DFT results

We ran r2SCAN on triclinic Hg$_{16}$Cd$_{15}$MoO$_{16}$Se$_{16}$ (P1) and found that its total magnetic moment per atom is 0.00 μB per atom.

We ran r2SCAN on Mg7In2 (C2/m) and found that its formation energy per atom is -0.08 eV per atom.

We ran r2SCAN+D4 on the monoclinic hafnium tritelluride(001) surface (P2$_1$/m) and found that its E$_{surf}$ is 0.16 J m-2.

We ran r2SCAN+rVV10 on the half-Heusler LiMgSb(111) surface (F$\bar{4}$3m) (remark: may be polar) and found that its E$_{surf}$ is 0.65 J m-2.

When Ta5W5Mo2 (C2/m) is calculated with RPBE, the ΔE_CO* (RPBE) is -1.914 eV.

When the tetragonal cadmium zinc telluride CdZnTe$_2$(112) surface (P$\bar{4}$m2) is calculated with r2SCAN+rVV10, the valence band maximum below the vacuum level is 5.46 eV.

When a neutral Mg vacancy in Mg3N2 (Ia-3) (Mg-rich) is calculated with r2SCAN, the defect formation energy is 5.44 eV.

When the tetragonal Sc-Rh-In compound ScRh$_4$In$_3$(001) surface (I4/mmm) is calculated with LDA, the work function is 4.34 eV.